Computed values

Bi3Ca3As2PS3 [Cm] was studied in PBEsol, where its compression modulus equals 58 GPa.